formula	symmetry	case	experiment	method	remark	calculated direct gap Eg,dir [eV]
GeSi₃O₈	Cmmm, No. 65	(001)-plane biaxial strain: +1.6%, cell clamped out of plane	-	DFT (PBE)	-	3.561
GaScO₃	Cm, No. 8	lattice parameters set to ScAlO₃ values	-	DFT (PBEsol)	-	3.358
PbBr2	-	sheet	-	DFT (PBE)	-	3.206
cubic GeTe	Fm-3m	-	-	hybrid DFT (HSE06)	doubtful: the step to a band edge, which was taken from another method's bands, may not hold here	0.577
rock-salt NaCl	Fm-3m	-	band gap 9.1 eV	DFT (r2SCAN)	-	6.042
Ge₂STe	Cm, No. 8	(100)-plane biaxial strain: -2.25%, cell clamped out of plane	-	DFT (PBE)	-	0.269
GaInS₂	P6̄m2, No. 187	-	-	HSE06@PBE	-	1.811
H₂CdO₂	P3̄m1, No. 164	-1.5% uniaxial deformation along [0001]	-	HSE06@PBE	-	3.665
gamma-InSe	R3m	-	smallest direct gap 1.35 eV (rhombohedral)	DFT-LDA	doubtful: the gap is so narrow that the bands may be crossed or inverted	0.099
V₂Se₈I	I422, No. 97	+1.5% axial strain along [110] at fixed cross-section	-	DFT (PBE)	doubtful: the gap is so narrow that the bands may be crossed or inverted	0.123
tetragonal lead(II) titanate	P4mm, No. 99	-2.25% axial strain along [001] at fixed cross-section	-	GW (G0W0 from PBE)	-	4.483
rutile tin(IV) oxide	P4₂/mnm, No. 136	-	band gap 3.5 eV (rutile)	hybrid DFT (HSE06)	-	2.270